DFT results

Compound; System; Functional; Remark; Log10 of the rate of crossing the barrier in s⁻¹ (from the gas at 1 Torr, per free site, 100 °C); Log10 of the rate of crossing the barrier in s⁻¹ (from the gas at 1 Torr, per free site, 200 °C); Log10 of the rate of crossing the barrier in s⁻¹ (from the gas at 1 Torr, per free site, 300 °C); Log10 of the rate of crossing the barrier in s⁻¹ (from the gas at 1 Torr, per free site, 400 °C); Log10 of the rate constant of crossing the barrier in s⁻¹ (from the adsorbed state, 100 °C); Log10 of the rate constant of crossing the barrier in s⁻¹ (from the adsorbed state, 200 °C)
(101) surface of α-cristobalite SiO₂ with 4.9 Q³ silanols per nm²; "reaction O-As(NMe2)2* + H2O → O-As(NMe2)(OH)* + HNMe2 (co-reactant's ligand exchange; following O-H* + As(NMe2)3 → O-As(NMe2)2* + HNMe2; the grafted As is bonded to one O of the surface), 1.63 nm² supercell"; transition-state theory on r2SCAN+rVV10; this method missed its lab check on barriers; -1.8; -1.0; -0.5; -0.1; -1.2; 1.7